Simulation summary

Q: What does optB88-vdW give for Sb2InSn (P4/mmm) (-3% biaxial strain in the (001) plane)?
A: The volume is 28.9 Å³ per atom.

Task: estimate the MACE-MPA-0 (machine-learned potential) result for Ni₃Tl₂Se₄ (Fmmm).
Answer: heat of formation -0.31 eV per atom

Q: What does r2SCAN give for ZrAl3-type InPd₃?
A: The volume is 16.1 Å³ per atom.

Q: What does r2SCAN+SOC give for Al₄CuYGe₂ (R-3m)?
A: The DOS within ~0.2 eV of E_F is 0.156 states/eV per atom.

Task: estimate the BEEF-vdW result for Co4Si (I4/m) (spins up-up-down).
Answer: DOS within ~0.4 eV of E_F 1.706 states/eV per atom and maximum atom-resolved spin moment 0.000 μB

Q: What does PET-OMAD-S (machine-learned potential) give for IrRhZnAl (P4222)?
A: The G_Hill is 100.2 GPa, the Young's modulus E in the Hill approximation is 258.8 GPa, the highest Γ-point phonon frequency of the simulation cell is 363.9 cm-1, the energy relative to the F-43m ordering is 3.324 meV per atom, the VRH Poisson's ratio is 0.292 and the longitudinal sound speed in the polycrystalline material is 5.293 km/s.

Measurements on CHN (phase I (tetragonal, high-temperature), I4mm) at ambient pressure find a = 4.63, c = 4.34 Å (diffraction).
Task: estimate the HSE06+D3 result for tetragonal CHN (I4mm) (at 4 GPa).
Answer: lattice constant a 3.860 Å, length of lattice vector c 4.142 Å, mass density 1.455 g/cm^3, average nearest-neighbor distance ⟨d_NN⟩ 1.104 Å, minimum first-shell distance around H 1.082 Å and longest H bond length in the first coordination shell 1.082 Å

Task: estimate the LDA result for Cd₂SnSTe₂ (P-3m1) (on the lattice of SnGe2STe2).
Answer: DOS within ~0.2 eV of E_F 0.171 states/eV per atom